Simulation summary

When an O vacancy with added H near the interface of amorphous Al$_2$O$_3$ on β-Ga$_2$O$_3$($\bar{2}$01) (6.0 Å deep, β-Ga$_2$O$_3$ side of interface 1) is calculated with TASK (remark: one site in one model; a metastable level in HSE06; the passivant doesn't stay bonded at the defect; its depth differs with its charge; the same calculation in HSE06 missed its lab check), the thermodynamic transition level ε(+3/+2) relative to the β-Ga$_2$O$_3$ VBM is 2.88 eV.